Simulation summary

formula	space group	case	theory	remark	result
Ga2Au	Fm-3m	(001)-oriented single crystal, current direction [110], completely diffuse boundary scattering at the surfaces	r2SCAN + a Boltzmann size-effect model	not checked against measurements; its bulk resistivity comes from a calculation that missed its lab check	square-wire resistivity at 295 K (5 nm wide) 33.0 μΩ cm; square-wire resistivity at 295 K (10 nm wide) 21.2 μΩ cm; square-wire resistivity at 295 K (20 nm wide) 15.4 μΩ cm
freestanding (101)-oriented HfO2 thin film 8 cation layers thick, cut from the ferroelectric orthorhombic Pca2_1 phase	-	spontaneous polarization along c, positive termination takes up 1 NH2⁻ and negative termination 1 H⁺, both per 36 Å²	one-shot HSE06 on r2SCAN+rVV10 orbitals and geometries	not checked against measurements; sensitive to the arrangement of H; the k-mesh can miss a band edge	electron affinity (from the bulk band edge, polarization's positive face) 1.10 eV; electron affinity (from the bulk band edge, polarization's negative face) 0.75 eV
O vacancy in amorphous In–Ga–Zn–O with a cation ratio In:Ga:Zn of 1:3:2	-	sample #1, 168 atoms	HSE06 + transition-state theory with r2SCAN prefactors	a learned potential made the glass; not checked against measurements; corrected for the glass's own relaxation	log10 of the defect's diffusivity in cm²/s (at 100 °C, Fermi level at the conduction band minimum, with trapping at charge 0) -23.5; log10 of the defect's diffusivity in cm²/s (at 200 °C, Fermi level at the conduction band minimum, with trapping at charge 0) -18.8; log10 of the defect's diffusivity in cm²/s (at 300 °C, Fermi level at the conduction band minimum, with trapping at charge 0) -15.8; log10 of the defect's diffusivity in cm²/s (at 400 °C, Fermi level at the conduction band minimum, with trapping at charge 0) -13.7
Si + Pt system (two neutral atoms in free space)	-	lowest state found, head-on (180° c.m. scattering), c.m. energies	scalar-relativistic MP2	not checked against measurements	distance of closest approach (at 1000 eV) 0.574 Å
MeNH2 adsorbed on hydroxylated α-Al2O3(0001), with 15.3 bridging OH per nm²	-	coverage 0.73 × 10¹⁴ cm⁻², molecular state	r2SCAN+rVV10	-	shortest hydrogen bond (O-H···N, from the surface's H to the acceptor) 1.92 Å; largest change in N-H bond length on adsorption 0.009 Å; largest change in C-N bond length on adsorption 0.001 Å; largest change in C-H bond length on adsorption 0.001 Å
Si(100) 2×1 with both atoms of every dimer bearing one Cl	-	etch step (*Si)2SiCl2 → the surface without it + SiCl2(g) (SiCl2 leaving; once the site has reacted with 1 Cl2), 1.18 nm² slab cell	r2SCAN+rVV10	this method missed its lab check on barriers; includes the strain of a crowded layer	activation barrier 1.46 eV; reverse barrier (from the adsorbed products) 0.16 eV; overall barrier (largest rise from any state to a later one, desorption included) 1.57 eV
the reaction Ni(EtCp)2(g) + 2/3 Si3H8(g) → NiSi2(s) + 2 cyclo[C(CCH2)CHCHCHCH](g) + 17/3 H2(g)	-	-	RPBE//rev-vdW-DF2	this method missed its lab check, putting depositions too far uphill	electronic reaction energy 3.58 eV; reaction free energy with each gas at 1 bar (200 °C) -0.82 eV; reaction free energy with each gas at 1 bar (300 °C) -1.55 eV; reaction free energy with each gas at 1 bar (400 °C) -2.29 eV
Pd at the Σ11 (113)[1-10] symmetric tilt grain boundary of fcc Cu	-	area per solute atom of 0.85 nm²	r2SCAN meta-GGA	only its sign was checked against measurements	Rice-Wang change in the work of separation per solute atom (negative if embrittling) (solute at its most stable site on either fracture surface) 0.01 eV; change in the work of separation per area (solute at its most stable site on either fracture surface) 0.00 J/m²
low-density amorphous InGaZnO4 (5.53 g/cm³)	-	O vacancy (charge +1; the missing O was bonded to 1 In, 1 Ga and 2 Zn; nearest metals Ga at 1.8 Å, Zn at 2.0 Å, In at 2.3 Å, Zn at 2.6 Å and Ga at 3.5 Å)	LAK on r2SCAN geometries	not checked against measurements; a learned potential made the glass; this form is never the stable one in HSE06	standard deviation of the whole ESR pattern from In, Ga and H hyperfine splittings 49.9 mT; standard deviation of the whole ESR pattern from In, Ga and H hyperfine splittings (without the nucleus that adds most) 35.4 mT; participation ratio of the spin (as a share of a cell of about 170 atoms) 0.077
0.50 ML O/Mo(110) in the (2×1) phase (3-fold hollow sites)	-	HfCl4 adsorbed, in-plane cell area 1.12 nm²	RPBE//r2SCAN+rVV10	not checked against measurements	molecular adsorption energy (negative if bound) -0.36 eV
ScAl3	Pm-3m	Al-site Sc at the (111) superlattice intrinsic stacking fault, displacement vector 1/3[-1-12]	r2SCAN meta-GGA	-	Bader charge of Sc (on the site nearest the fault plane) 1.20 e; distance from Sc to its nearest atom (on the site nearest the fault plane) 2.861 Å; Bader charge of Sc (far from the fault) 1.21 e; distance from Sc to its nearest atom (far from the fault) 2.905 Å; relaxation volume (far from the fault) 11.5 Å³
amorphous mixed oxide of indium, gallium and zinc in the atomic proportions 4:2:3	-	O atom (bonded to 1 In, 1 Ga and 2 Zn; 3.92 Å from the defect) at an O vacancy (charge +2; the missing O was bonded to 1 Ga and 2 Zn; nearest metals Zn at 2.0 Å, Ga at 2.1 Å, Zn at 2.3 Å, In at 3.5 Å and Ga at 3.6 Å)	r2SCAN meta-GGA	not checked against measurements; a learned potential made the glass; without the cell's charged background, about 0.2 eV higher per unit of positive charge; with the core hole its sign may differ	initial-state O 1s binding-energy shift (relative to its element's mean in the defect-free film) 0.22 eV; initial-state O 1s binding-energy shift (relative to the same atom without the defect) 0.12 eV
hydroxylated monoclinic ZrO2(-111), with 4.5 bridging OH per nm²	-	reaction O-H* + HfCl4 → O-HfCl3* + HCl at a full inhibitor layer of butylphosphonic acid (bound by BuPO3H2 + OH* → PC4H10O3* + H2O; 4.5 per nm²), 1.33 nm² cell, gas at 10 Pa	transition-state theory on ωB97M-V//r2SCAN+rVV10	not checked against measurements; from a constrained structure, not a true saddle; the final products' energy is unknown; the reference layer relaxed to a lower form; with estimated vibrations	log10 of the net rate per site in s⁻¹, ignoring competing reactions (150 °C) -45.3; log10 of the net rate per site in s⁻¹, ignoring competing reactions (250 °C) -34.2; log10 of the net rate per site in s⁻¹, ignoring competing reactions (350 °C) -27.1
gas-phase reaction MoH2Cp2 + B(OH)(OSiH3)2 → MoH(OB(OSiH3)2)Cp2 + H2	-	second reactant: a molecular model of boron's hydroxyl; surface modeled: silica	transition-state theory with Eckart tunneling on ωB97M-V//ωB97X-D3(BJ)	not checked against measurements	log10 of the reaction probability per collision (100 °C, high-pressure limit) -29.3; log10 of the reaction probability per collision (200 °C, high-pressure limit) -24.3; log10 of the reaction probability per collision (300 °C, high-pressure limit) -21.1; log10 of the reaction probability per collision (400 °C, high-pressure limit) -18.8
phenol adsorbed on β-Si3N4(0001) with 6.0 NH2 and 6.0 NH per nm²	-	coverage 0.67 per nm², intact	r2SCAN+rVV10	-	net Bader charge on the adsorbate -0.08 e; vacuum level shift on adsorption 0.49 eV
binding of the NO3⁻ anion to [Hg(H2O)6]²⁺ yielding [Hg(NO3)(H2O)5]⁺ + H2O in water	-	ligand, in any protonation state: nitrate	ωB97M-V/C-PCM//B3LYP-D4 with no outer waters	the same calculation in ωB97M-V/SMD missed its lab check	log10 of the binding constant at 25 °C 2.7